Computed values

1. BaTi$_{4}$O$_{6}$ (P4/mmm, no. 123), neutral titanium vacancy (5-fold site), 33-atom cell, from the pure elements: SOGGA11 (remark: doubtful: it includes the strain energy of another functional's geometry) energy of formation 3.0 eV
2. Pb$_{6}$SSe$_{3}$Te$_{2}$ (C2/m, no. 12), neutral native lead interstitial, 36-atom cell, from the pure elements: optB86b-vdW (remark: doubtful: it includes the strain energy of another functional's geometry) energy of formation 2.3 eV